First-principles data

AlVO4 [Cmcm], (110) surface, 9.1 Å film by HSE03 → calculated bandgap 2.59 eV
(110)-oriented tetragonal V4Fe5Al surface [P4/mmm], film thickness 8.0 Å by PBEsol → calculated bandgap 0.00 eV
(11-20)-oriented hexagonal Ru3Ir surface [P-6m2], film thickness 4.0 Å by r2SCAN → calculated bandgap 0.00 eV
orthorhombic PtNi3B2 [Fmm2] by WC → calculated bandgap 0.00 eV
YbMgGe [Pnma], (100) surface, 3.6 Å film by HISS → calculated bandgap 0.72 eV
HfZn8 [I4/mmm], (110) surface, 11.7 Å film by optB86b-vdW → calculated bandgap 0.00 eV
(100)-oriented tetragonal SrScSn surface [P4/nmm], film thickness 4.8 Å by MS1 → calculated bandgap 0.00 eV
(11-20)-oriented rhombohedral MgB surface [R-3m], film thickness 6.2 Å by HSE06 → calculated bandgap 0.00 eV
(110)-oriented tetragonal Pt3Ag5 surface [P4/mmm], film thickness 5.9 Å by HSE06 → calculated bandgap 0.00 eV
In4AlGaP2Bi4 [C222] by HSE06 → calculated bandgap 0.00 eV
(10-10)-oriented trigonal SrPt2CuSi2 surface [P-3m1], film thickness 14.4 Å by HSEsol → calculated bandgap 0.00 eV
monoclinic Y2NiF8 [C2/m] by r²SCAN+rVV10 → calculated bandgap 3.29 eV